Computed values

Crystal, Space group, System, Theory, Remark, Result
low quartz (SiO2), -, "Nb_Si, charge 0, spin 1/2, about C2 symmetry, nucleus: Si with 4 O at 1.60 to 1.62 Å, 3.22 Å from the atom with the most spin, mean of 2 alike", PBEsol on HSE06 geometries, -, spin density integrated over the atom's Voronoi cell 0.003 electrons
baddeleyite-type HfO2, -, "C_O-N_O complex, charge 0, spin 1/2, on the O site with 4 Hf at a mean 2.20 Å and the O site with 3 Hf at a mean 2.08 Å, about C1 symmetry, nucleus: C with 1 N at 1.46 Å and 3 Hf at 2.14 to 2.31 Å, part of the defect and with the most spin", r2SCAN on HSE06 geometries, this charge is never the stable one, spin density integrated over the atom's Voronoi cell 0.593 electrons
Si-I, -, "Cr_Si, charge -1, spin 3/2, about C3v symmetry, nucleus: Cr with 4 Si at 2.43 Å, part of the defect and with the most spin", PBEsol on HSE06 geometries, -, spin density integrated over the atom's Voronoi cell 2.810 electrons
4H-SiC, P6_3mc, "V_Si-F_i complex, 4H polytype, charge -1, spin 1, on the hexagonal site of Si, about Cs symmetry, nucleus: Si with 4 C at 1.81 to 1.91 Å, 1.81 Å from the atom with the most spin, mean of 2 alike", DD-PBE0 on HSE06 geometries, -, spin density integrated over the atom's Voronoi cell 0.006 electrons
sinoite (Si2N2O), -, "V_Si, charge -3, spin 1/2, about C1 symmetry, nucleus: Si with 3 N at 1.63 to 1.77 Å and 1 O at 1.65 Å, 3.01 Å from the atom with the most spin", HSE06, -, spin density integrated over the atom's Voronoi cell -0.003 electrons; l = 0 projected spin population in the atom's PAW sphere -0.001 electrons; p-orbital spin population in the atom's PAW sphere -0.002 electrons
beta-Si3N4, -, "C_Si-V_N complex, charge 0, spin 1/2, on the N site with 3 Si at a mean 1.73 Å, about Cs symmetry, nucleus: Si with 3 N at 1.75 to 1.77 Å, 3.28 Å from the atom with the most spin", HSE06, -, spin density integrated over the atom's Voronoi cell 0.011 electrons; l = 0 projected spin population in the atom's PAW sphere 0.001 electrons; p-orbital spin population in the atom's PAW sphere 0.003 electrons; d-orbital spin population in the atom's PAW sphere 0.001 electrons